Calculated properties

At the r2SCAN with HSE06 band edges level, the point defect Al_i in o-HfO2 (Pca21) (remark: a lower state may be missing; the host's gap may be too narrow; the carriers probably lie mostly on the host's atoms) shows a transition level (+3/+1) above E_v of 4.58 eV, a transition level (+3/+1) below E_c of 1.50 eV, a transition level (+1/-1) above E_v of 4.96 eV and a transition level (+1/-1) below E_c of 1.12 eV.
At the HSE level, the point defect Cl_C in 4H-SiC (P63mc) (lowest-energy structure taken separately for each charge) (remark: the spin is unsure; not checked against measurements) shows a double donor level (+2/+1) above E_v of 2.15 eV, a pressure derivative of the (+2/+1) level position above the valence-band maximum of 4 meV/GPa and a pressure dependence of the (+2/+1) level depth below E_C, d(E_C − E_T)/dP of -2 meV/GPa.
According to HISS, the point defect Os_Si in β-Si3N4 (total spin moment of 1 μB in the -5 charge state and 0 μB in the -6 charge state) (remark: an unsure charge correction; this method missed its lab check) has a transition level (-5/-6) above E_v of 6.07 eV and a transition level (-5/-6) below E_c of 0.55 eV.